Calculated properties

r2SCAN gives Zn diffusion by exchange with a vacancy in Ru2Al3 [I4/mmm] (on the Al sublattice, in a pair with one Al vacancy) a Bader charge of Zn in the lowest-energy configuration of 0.04 e, a m_Zn, lowest-energy state of 0 Bohr magnetons, a ground-state relaxation volume of -6.7 Å^3, a shortest Zn–Ru interatomic distance in the most stable configuration of 2.58 Å and a shortest Zn–Al interatomic distance in the most stable configuration of 2.61 Å.
PBEsol on HSE06 geometries predicts that Ge on La's site next to Si on La's site in hexagonal La2O3 [P-3m1] (charge -1, spin 1/2, about C1 symmetry, nucleus: Si with 4 O at 1.62 to 1.68 Å and 1 La at 3.22 Å, part of the defect, 4.25 Å from the atom with the most spin) (remark: this charge is never the stable one) has an integrated spin magnetization in the atom's Voronoi volume of 0.002 electrons.